{"compound": "RhCo intermetallic", "system": "(110) film, film thickness ~9 Å, {100}-oriented with respect to the parent cubic axes, Al in place of the outermost Co", "method": "HISS", "remark": "doubtful", "workfunction [eV]": 4.92}
{"compound": "LaRhBN", "space_group": "#129", "system": "(001)-oriented surface, film thickness 7.5 Å", "method": "HSE06", "workfunction [eV]": 1.76}
{"compound": "CuPd6AuSn4", "space_group": "P-3m1", "system": "(10-10) surface, 7.8 Å film", "method": "PBEsol", "workfunction [eV]": 4.55}
{"compound": "scandium silver aluminum germanide Sc3AgAl3Ge2", "space_group": "#189", "system": "(10-10)-oriented surface, film thickness 11.7 Å", "method": "PBEsol", "workfunction [eV]": 3.38}
{"compound": "Zr6N5", "space_group": "C2/m", "system": "(110) surface, 9.3 Å film", "method": "TASK", "workfunction [eV]": 2.76}
{"compound": "rutile CrO2", "space_group": "P42/mnm", "system": "(100) surface, 4.4 Å film", "method": "r2SCAN", "workfunction [eV]": 6.31}
{"compound": "Nb2RuAl3", "system": "(10-10) film, about 13 Å thick (on the ordered crystal's own axes), with Si for the outermost Al", "method": "PBEsol", "workfunction [eV]": 4.08}
{"compound": "Y5Sc4Rh4 intermetallic", "space_group": "#87", "system": "(101)-oriented surface, film thickness 11.8 Å", "method": "vdW-DF3-opt2", "workfunction [eV]": 3.29}